DFT results

We ran r2SCAN on Mn1 Rh3 Zn3 (R-3m, rhombohedral) and found that its states at the Fermi level per eV per atom of its element (Mn 3d) is 0.28, its states at the Fermi level per eV per atom of its element (Rh 4d) is 0.47 and its states at the Fermi level per eV per atom of its element (Zn 3d) is 0.011.
When Ca1 P2 Pd3 (C2/m, monoclinic) is calculated with r2SCAN, the states at the Fermi level per eV per atom of its element (Ca 3d) is 0.18, the states at the Fermi level per eV per atom of its element (Pd 4d) is 0.32 and the states at the Fermi level per eV per atom of its element (P 3p) is 0.45.
We ran r2SCAN on InZr4S8 (F-43m) and found that its states at the Fermi level per eV per atom of its element (In 5s) is 0.14, its states at the Fermi level per eV per atom of its element (In 5p) is 0.037, its states at the Fermi level per eV per atom of its element (Zr 4d) is 0.69 and its states at the Fermi level per eV per atom of its element (S 3p) is 0.073.
We ran r2SCAN on Ag2 Br1 F2 (Immm, orthorhombic) and found that its states at the Fermi level per eV per atom of its element (Ag 4d) is 0.61, its states at the Fermi level per eV per atom of its element (Br 4p) is 0.71 and its states at the Fermi level per eV per atom of its element (F 2p) is 0.22.
When Ba1 Ir2 Sn2 (P4/nmm, tetragonal) is calculated with r2SCAN, the states at the Fermi level per eV per atom of its element (Ba 5d) is 0.45, the states at the Fermi level per eV per atom of its element (Ir 5d) is 0.50, the states at the Fermi level per eV per atom of its element (Sn 5s) is 0.057 and the states at the Fermi level per eV per atom of its element (Sn 5p) is 0.43.
When Cu1 S5 Sc7 (Cmcm, orthorhombic) is calculated with r2SCAN, the states at the Fermi level per eV per atom of its element (Cu 3d) is 0.15, the states at the Fermi level per eV per atom of its element (Sc 3d) is 0.86 and the states at the Fermi level per eV per atom of its element (S 3p) is 0.064.
When Hf6 Ni2 S1 (C2/m, monoclinic) is calculated with r2SCAN, the states at the Fermi level per eV per atom of its element (Hf 5d) is 0.81, the states at the Fermi level per eV per atom of its element (Ni 3d) is 0.40 and the states at the Fermi level per eV per atom of its element (S 3p) is 0.079.
When Al2 Hf1 Ni9 (P4/mmm, tetragonal) is calculated with r2SCAN, the states at the Fermi level per eV per atom of its element (Hf 5d) is 0.18, the states at the Fermi level per eV per atom of its element (Ni 3d) is 0.68 and the states at the Fermi level per eV per atom of its element (Al 3p) is 0.10.